First-principles data

- Ba4Te3S (Pm-3m): DFT (r2SCAN) volume 41.6 Å³/atom
- C14H20CuF12N2O2 (No. 13): rev-vdW-DF2+U largest spin moment on one atom 0.646 μB
- Co3Ni2AgSb6 (No. 148): hybrid DFT (HSE06) calculated band gap 0.00 eV
- SrPbCl6 (No. 166): DFT (PBEsol) hole mass (harmonic mean over directions) 3.071 m_e
- Ta3Rh (Cmcm): DFT (r2SCAN) volume 16.8 Å³/atom
- NiAg8In5 (No. 38), biaxially strained by -1.5% in the (001) plane, cell otherwise fixed: PET-OMAD-S (machine-learned potential) energy relative to the unstrained cell 5.506 meV/atom, mean in-plane stress, positive in tension -3.446 GPa
- Pb3AsO4F3 (No. 1): SevenNet-0 (machine-learned potential) bulk modulus 12 GPa
- BaCrO4 (barium chromate) (No. 88), uniaxial strain ∥ [100]: -1.5%: DFT (r2SCAN) lattice constant c 13.26 Å, density 4.470 g/cm³, mean distance to the nearest neighbour 1.839 Å, shortest distance from Cr to its first shell of neighbours 1.655 Å, longest distance from Cr to its first shell of neighbours 1.658 Å, mean transverse strain 0.655 % [lab value: unstrained BaCrO4 (orthorhombic, Pnma): density 4.498 g/cm³ (288 K)]
- Pb2CdZnO2S2 (P3m1): LDA+U volume 19.2 Å³/atom
- YGa3 (No. 221): DFT (LDA) density of states within about 0.2 eV of the Fermi level 0.396 states/eV per atom, mean Fermi velocity 7.578 10⁵ m/s
- CuOF (No. 12): DFT (PBEsol) density of states within about 0.2 eV of the Fermi level 0.440 states/eV per atom, spin polarisation near the Fermi level -10.01 %, largest spin moment on one atom 0.354 μB
- Cs2CuIrI6 (Fm-3m): hybrid DFT (HSE06) calculated smallest direct gap 0.787 eV